Simulation summary

Sr2GeO4 [Pna21], interstitial Ge / r²SCAN with HSE06 band edges (remark: further charges may be stable) / zero-phonon line (ZPL) for hole capture at q = 0: 3.04 eV / E_rel (h⁺ capture at q = 0): 1.35 eV / mean phonon energy of the q → q + 1 hole-capture transition with q = 0: 47 meV / lower bound to the Huang-Rhys S factor for hole capture at a centre in charge state 0: 28.9 / ΔE_b (classical, nonradiative hole capture, q = 0): 0.52 eV / luminescence band maximum for radiative capture of a hole by the defect with charge 0: 1.68 eV
orthorhombic RbBaPS4 [Pnma], (100) face, terminated by RbS2 over Ba, from the bulk band edges / hybrid DFT (HSE06) / IP: 5.27 eV
Sc3CuO [P4/mbm], (110) surface, ending in Sc2Cu2 over Sc / DFT (r2SCAN) / workfunction: 3.10 eV
SrB4O7 [Pmn21], (110) surface, ending in SrO over O, from the bulk band edges / hybrid DFT (HSE06) / IP: 7.43 eV
cubic Fe2AlGe [Fm-3m], neutral missing Al atom (v_{Al}), at the Al-rich extreme / DFT (r2SCAN) (remark: ends as Fe on Al's site beside a vacancy of Fe) / formation energy E_f: 0.27 eV
tetragonal Sr2GaNbO6 [I4/m], interstitial H (H_{i}), optimal growth conditions for forming the defect / r²SCAN with HSE06 band edges / defect formation energy of the +1 charge state for E_F at the valence band edge: -1.31 eV / defect formation energy of the -1 charge state for E_F at the valence band edge: 6.42 eV
Ca3Ni4Si4 [I-43m], (110) surface, ending in half a plane of Ca over Si / DFT (r2SCAN) / directionally averaged tensile surface stress: 1.4 N/m
monoclinic CuGaF6 [C2/m] / r²SCAN+rVV10 / minimum copper–fluorine bond distance d_min: 1.87 Å / minimum gallium–fluorine bond distance d_min: 1.88 Å
Nb2Ir2GaSb [I-42d], Ga vacancy / r²SCAN with HSE06 band edges / unpaired electron number in the q = +2 state: 1
monoclinic C2H6Ag2N12 [C2/c] / r²SCAN+rVV10 / distance to the convex hull: 296 meV atom⁻¹ / cohesive energy (E_coh): 4.11 eV atom⁻¹ / crystallographic density D_x: 3.10 g/cm3
rhombohedral MgZnSe2 [R3m], (11-20) face, terminated by MgZnSe2 over MgZnSe2 / r²SCAN+rVV10 / computed electronic band gap of the surface: 2.23 eV
TiTeS [P3m1] / r²SCAN+rVV10 / single-layer strain on separation from the parent crystal: 0.2 % / d_interlayer (bulk): 6.31 Å / nearest atom-pair distance across the interlayer gap: 3.83 Å